Calculated properties

Formula	Symmetry	Case	Theory	Remark	Result
Ca3N2	R-3c	point defect S_N, at the allowed chemical potentials that minimize its formation energy	r²SCAN with HSE06 band edges	further charges may be stable	formation energy with Fermi level at valence band top (charge +1) -0.56 eV; formation energy with Fermi level at valence band top (charge 0) 1.13 eV
MgCdTe2	I-42d	interstitial Cd	r²SCAN+rVV10 with HSE06 band edges	further charges may be stable	transition level above valence band (+2/0) 1.63 eV; transition level below conduction band (+2/0) 0.82 eV